First-principles data

rhombohedral Cu2ScNaCl6 [R-3, no. 148]
functional: r2SCAN meta-GGA
remark: doubtful
hole mass (harmonic mean over directions): 3.346 m_e